Computed values

[HSE06] monoclinic HfO2 (P21/c), Al on Hf's site next to F on O's site, charge +1, spin 1/2, on the O site with 3 Hf at a mean 2.08 Å, about C1 symmetry, nucleus: O with 3 Hf at 2.05 to 2.15 Å, 2.67 Å from the atom with the most spin (remark: a lower, rearranged state exists): ¹⁷O isotropic hyperfine coupling constant = -9.82 MHz, anisotropic ¹⁷O hyperfine coupling constant b (A∥ = a + 2b) = -11.2 MHz, N↑ − N↓ in the atom's Voronoi cell = 0.064 electrons, s-projected spin magnetization within the atom's PAW sphere = 0.002 electrons, net p-electron spin within the atom's projector augmented-wave sphere = 0.057 electrons
[PBEsol on HSE06 geometries] alpha-quartz SiO2 (P3221), P on Si's site next to interstitial F, charge +1, spin 1/2, about C1 symmetry, nucleus: O with 2 Si at 1.60 to 1.61 Å, 2.58 Å from the atom with the most spin (remark: HSE06, which gave the structure, may spread the hole too far): ¹⁷O isotropic hyperfine coupling constant = -6.18 MHz, anisotropic ¹⁷O hyperfine coupling constant b (A∥ = a + 2b) = -7.46 MHz, e²qQ/h for ¹⁷O = -4.84 MHz, N↑ − N↓ in the atom's Voronoi cell = 0.045 electrons
[DD-PBE0 on HSE06 geometries] α-Al₂O₃ (R3̄c), defect pair of a nitrogen substitutional on oxygen and a nitrogen substitutional on oxygen, charge -1, spin 1/2, about C1 symmetry, nucleus: O with 4 Al at 1.86 to 1.99 Å, 2.74 Å from the atom with the most spin: ¹⁷O isotropic hyperfine coupling constant = -10.9 MHz, anisotropic ¹⁷O hyperfine coupling constant b (A∥ = a + 2b) = -4.02 MHz, e²qQ/h for ¹⁷O = 2.41 MHz, N↑ − N↓ in the atom's Voronoi cell = 0.023 electrons